Task: estimate the r2SCAN result for Hf2La2O5Se2 in I4/mmm (T = 300 K).
Answer: v_median of heat carriers along the axis of largest κ 2.0 km/s and median lifetime of heat-carrying phonons along the direction of highest thermal conductivity 15 ps

Q: What does r2SCAN give for Ta2FePtSn2 in I-42d?
A: The root-mean-square displacement of tantalum along the c axis at 298 K is 0.058 Å, the r.m.s. amplitude of thermal vibration of Ta transverse to the c-axis at T = 298 K is 0.058 Å, the root-mean-square displacement of iron along the c axis at 298 K is 0.059 Å, the r.m.s. amplitude of thermal vibration of Fe transverse to the c-axis at T = 298 K is 0.060 Å, the root-mean-square displacement of platinum along the c axis at 298 K is 0.058 Å and the r.m.s. amplitude of thermal vibration of Pt transverse to the c-axis at T = 298 K is 0.058 Å.

Task: estimate the r2SCAN result for Al5As3S3 in Pmm2.
Answer: static relative permittivity 8.6

Q: What does r2SCAN+rVV10 give for CsGdMnSe3 in Cmcm?
A: The max. phonon frequency is 263 cm⁻¹, the highest LO phonon frequency at Γ is 263 cm⁻¹, the arithmetic mean of the phonon frequencies is 122 cm⁻¹, the Debye characteristic temperature from the first moment of the phonon spectrum is 234 K, the largest gap in the phonon spectrum is 10 cm⁻¹ and the E_ZPE is 22.7 meV/atom.

Q: What does HSE06 + SOC give for p-type conduction in In3S5Tl in C2/m?
A: The Seebeck coefficient α for a doping density of 1e+18/cm³ at 300 K is 612 μV/K, the Seebeck coefficient α for a doping density of 1e+19/cm³ at 300 K is 414 μV/K, the Seebeck coefficient α for a doping density of 1e+20/cm³ at 300 K is 214 μV/K and the Seebeck coefficient α for a doping density of 1e+21/cm³ at 300 K is 36 μV/K.

Task: estimate the r2SCAN result for Sr2Cu(BO3)2 in P21/c.
Answer: average on-site force constant of Sr 118 N/m, average on-site force constant of Cu 249 N/m, average on-site force constant of B 608 N/m and average on-site force constant of O 305 N/m

Task: estimate the r2SCAN+rVV10 result for Ag2Se4SiSr in I222 (remark: without LO-TO splitting).
Answer: maximum zone-center phonon frequency (no LO-TO splitting) 415 cm⁻¹

Task: estimate the HSE06 + SOC result for p-type conduction in As2Ba5O2 in Ima2.
Answer: Seebeck coefficient α for a doping density of 1e+18/cm³ at 900 K 712 μV/K, Seebeck coefficient α for a doping density of 1e+19/cm³ at 900 K 514 μV/K, Seebeck coefficient α for a doping density of 1e+20/cm³ at 900 K 316 μV/K and Seebeck coefficient α for a doping density of 1e+21/cm³ at 900 K 126 μV/K

Task: estimate the r2SCAN and PBEsol+U result for BaFe2S3 in Pm.
Answer: stiffness matrix element C46 0.7 GPa

Q: What does r2SCAN+rVV10 give for CaSc2Te4 in P2/m?
A: The max. phonon frequency is 265 cm⁻¹, the highest LO phonon frequency at Γ is 265 cm⁻¹, the arithmetic mean of the phonon frequencies is 132 cm⁻¹, the Debye characteristic temperature from the first moment of the phonon spectrum is 253 K, the largest gap in the phonon spectrum is 0 cm⁻¹ and the E_ZPE is 24.5 meV/atom.

Task: estimate the r2SCAN result for BaP10Si7 in P1 (T = 300 K).
Answer: median phonon MFP for thermal transport 88 nm, median speed of heat-carrying phonons 3.2 km/s and median relaxation time of heat-carrying phonons 25 ps

Experiment gives Ni2O4Si (orthorhombic, Pnma) a refractive index of 1.987 (at 589 nm, middle principal value).
Task: estimate the HSE06 result for Ni2O4Si spinel.
Answer: ε_inf 3.80, refractive index (RI) 1.95, Δn 0.000, normal-incidence reflectivity from ε_∞ 0.104 and α_e 7.53 Å³ per formula unit

Task: estimate the r2SCAN result for Sm3BeCrS7 in P63.
Answer: average on-site force constant of Sm 126 N/m, average on-site force constant of Be 124 N/m, average on-site force constant of Cr 180 N/m and average on-site force constant of S 123 N/m

Q: What does HSE06 + SOC give for p-type conduction in Nb3O24Y11 in P1 (remark: The holes are so heavy that they may hop rather than move in bands, which the calculation assumes)?
A: The Seebeck coefficient α for a doping density of 1e+18/cm³ at 900 K is 803 μV/K, the Seebeck coefficient α for a doping density of 1e+19/cm³ at 900 K is 605 μV/K, the Seebeck coefficient α for a doping density of 1e+20/cm³ at 900 K is 406 μV/K and the Seebeck coefficient α for a doping density of 1e+21/cm³ at 900 K is 206 μV/K.

Q: What does r2SCAN+U and PBEsol+U give for Ag2FeAlO4 in P-3m1?
A: The vibrational frequency with the highest IR intensity is 347 cm⁻¹, the infrared intensity I_IR of the strongest IR-active phonon is 1874 km/mol, the combined IR intensity of all vibrational modes is 5747 km/mol and the maximum polar-mode LO frequency ω_LO is 768 cm⁻¹.

Task: estimate the r2SCAN+rVV10 result for NSSb in P21/c.
Answer: cell volume per atom 30.4 Å3/atom